Calculated properties

Crystal  Symmetry  System  Theory  Isomer shift against Ru metal (Ru) [mm/s]  Quadrupole coupling (Ru) [mm/s]  Field gradient Vzz (Ru) [×10²¹ V/m²]  Field gradient's asymmetry (Ru)
CrRuRhGa  F-43m  Ru-99 Moessbauer spectrometry  r2SCAN  -0.40  -0.03  -0.42  0.08